{"formula": "SmLu2Pd2", "sg": "R-3", "case": "species: H2 O2", "xc": "r²SCAN", "energy given off on taking up H2 [eV per molecule]": 2.30, "mass that the first step takes up as H2 [%]": 0.28, "energy given off on taking up O2 [eV per molecule]": 12.75, "mass that the first step takes up as O2 [%]": 0.6}
{"formula": "hexagonal Pt2IrCa3Sr3", "sg": "No. 189", "case": "species: H2 O2", "xc": "r²SCAN", "energy given off on taking up H2 [eV per molecule]": 1.90, "mass that the first step takes up as H2 [%]": 0.42, "energy given off on taking up O2 [eV per molecule]": 12.44, "mass that the first step takes up as O2 [%]": 1.7}